Q: What does DFT-r2SCAN give for SrZr(BO3)2 (R-3)?
A: The highest directional κ_L at 300 K (r2SCAN) is 5.21 W m⁻¹ K⁻¹.

Q: What does DFT-r2SCAN give for Y2BeO4 (Pnma)?
A: The highest directional κ_L at 300 K (r2SCAN) is 5.42 W m⁻¹ K⁻¹.

Q: What does DFT-r2SCAN give for Ba3Al3N5 (P-1)?
A: The highest directional κ_L at 300 K (r2SCAN) is 4.86 W m⁻¹ K⁻¹.

Q: What does DFT-r2SCAN give for orthorhombic LaScO3 (Pnma)?
A: The highest directional κ_L at 300 K (r2SCAN) is 5.53 W m⁻¹ K⁻¹.

Q: What does DFT-r2SCAN give for SrLu2O4 (Cmcm)?
A: The highest directional κ_L at 300 K (r2SCAN) is 12.42 W m⁻¹ K⁻¹.

Task: estimate the DFT-r2SCAN result for Sr5Si2N6 (C2/c).
Answer: highest directional κ_L at 300 K (r2SCAN) 1.94 W m⁻¹ K⁻¹

Task: estimate the DFT-r2SCAN result for BaCa2MgSi2O8 (P-3).
Answer: highest directional κ_L at 300 K (r2SCAN) 3.88 W m⁻¹ K⁻¹

Task: estimate the DFT-r2SCAN result for Sr2Al2SiO7 (Cmm2) (temperature: 300).
Answer: highest directional κ_L at 300 K (r2SCAN) 4.14 W m⁻¹ K⁻¹, average lattice thermal conductivity κ_L at 300 K without isotope scattering (Boltzmann transport equation, r2SCAN) 3.93 W m⁻¹ K⁻¹, four-phonon contribution to the total scattering rate of heat-carrying phonons at 300 K (BTE, r2SCAN) 11.2 %, mean free path above which phonons carry half of the heat at 300 K (Boltzmann transport, r²SCAN) 41.2 nm, lattice thermal conductivity along the a axis at 300 K from the Boltzmann transport equation with r2SCAN 4.14 W m⁻¹ K⁻¹ and lattice thermal cond. κ_latt ∥ b (T = 300 K, r2SCAN, Boltzmann eq.) 4.13 W m⁻¹ K⁻¹

Q: What does DFT-r2SCAN give for double perovskite Sr2MgWO6 (I4/m)?
A: The highest directional κ_L at 300 K (r2SCAN) is 3.10 W m⁻¹ K⁻¹.

Q: What does DFT-r2SCAN give for GaAl2N3 (Cm)?
A: The highest directional κ_L at 300 K (r2SCAN) is 155.99 W m⁻¹ K⁻¹.

Task: estimate the DFT-r2SCAN result for YSc(BO3)2 (R-3).
Answer: highest directional κ_L at 300 K (r2SCAN) 9.32 W m⁻¹ K⁻¹

Q: What does DFT-r2SCAN give for La2GaN3 (C2/c)?
A: The highest directional κ_L at 300 K (r2SCAN) is 2.81 W m⁻¹ K⁻¹.